Calculated properties

With DFT-r2SCAN, we obtain for Mg_Ga at the Ga core of the 30° Shockley partial dislocation in GaAs (gallium(III) arsenide) in F-43m (Burgers vector 1/6⟨112⟩, line along ⟨110⟩, glide plane (111), core structure: glide set, with its core atoms paired along the line, one defect per 16.0 Å of line) (remark: not checked against measurements; includes the potential of a charged line, which depends on the cell) a transition level above the bulk valence band (+1/-1, at the core) of 0.41 eV.

Calculations on substitutional V on the Si site at the C core of the basal 90° Shockley partial dislocation in SiC (carborundum) in P6_3mc (4H polytype, Burgers vector 1/3⟨1-100⟩, line along ⟨11-20⟩, glide plane (0001), core structure: glide set, with the double-period reconstruction, one defect per 12.3 Å of line) with DFT-r2SCAN (remark: not checked against measurements) yield a transition level above the bulk valence band (+1/0, at the core) of 0.66 eV, a transition level above the bulk valence band (0/-1, at the core) of 1.63 eV, a transition level above the bulk valence band (+1/0, in the bulk) of 0.98 eV and a transition level above the bulk valence band (0/-1, in the bulk) of 1.76 eV.

Calculations on S substituting for N at a mixed (a+c) threading dislocation in GaN (gallium(III) nitride) in P6_3mc (Burgers vector 1/3⟨11-23⟩, line along [0001], glide plane (1-100), lowest core structure found, one defect per 10.4 Å of line) with DFT-r2SCAN (remark: not checked against measurements) yield a transition level above the bulk valence band (+1/0, at the core) of 1.48 eV and a transition level above the bulk valence band (0/-1, at the core) of 1.54 eV.

With DFT-r2SCAN, we obtain for Fe on an interstitial site at the Shockley partial with a 90° angle between Burgers vector and dislocation line in Si (elemental silicon) in Fd-3m (Burgers vector 1/6⟨112⟩, line along ⟨110⟩, glide plane (111), core structure: glide set, with the single-period reconstruction, one defect per 15.4 Å of line) (remark: not checked against measurements) a transition level above the bulk valence band (+1/0, in the bulk) of 0.15 eV.